Calculated properties

DFT (PBEsol) run on YPdBC, thin (100)-oriented layer, thickness t ≈ 9 Å (ordered-cell indices), Rh substitution at the outermost Pd sites finished: nearest-neighbor distance averaged over all atoms = 1.883 Å, vertical distance between the top and bottom atoms = 7.487 Å, distance from a substituted site to the nearest host atom in the film = 2.126 Å
r2SCAN meta-GGA run on BaZnSn2 (Cmcm), (001) surface, 4.7 Å film finished: nearest-neighbor distance averaged over all atoms = 2.852 Å, slab thickness between the outermost nuclei = 2.767 Å, shortest interatomic distance d_min = 2.618 Å
HSE06 hybrid DFT run on Cs4BeP2 (11-20) surface (#166), film 6.0 angstroms in thickness finished: nearest-neighbor distance averaged over all atoms = 2.763 Å, slab thickness between the outermost nuclei = 4.118 Å, shortest interatomic distance d_min = 1.989 Å
r2SCAN meta-GGA run on Ti3MoC4 (010) surface (#12), film 6.1 angstroms in thickness finished: nearest-neighbor distance averaged over all atoms = 2.033 Å, slab thickness between the outermost nuclei = 4.596 Å, shortest interatomic distance d_min = 1.985 Å